formula, space group, system, theory, remark, result
scandium aluminum nitride (ScAl₂N₃), #187, "neutral nitrogen-site vacancy (next to 3 Al and 2 Sc), 48-atom cell", HSE, doubtful, net magnetic moment of the simulation cell (spin only) 0.500 Bohr magnetons; highest spin magnetic moment among all atomic sites 0.028 Bohr magnetons
scandium nitride (Sc₆N₅), #12, "(110) surface, 4.5 Å film", HSE, -, electronic density of states near the Fermi level (within about 0.2 eV) 0.463 states/eV per atom
gadolinium cobalt silicide (GdCoSi₃), #107, "aluminum-on-silicon substitution (5-fold site), 1 in 15", HSE, doubtful: it includes the strain energy of another functional's geometry, substitutional energy 0.34 eV
strontium silver gold oxide (Sr₂AgAuO₄), #12, "neutral fluorine in an interstitial position, 24-atom cell, from the pure elements", r²SCAN+D3(BJ), doubtful: it includes the strain energy of another functional's geometry, E_form -1.46 eV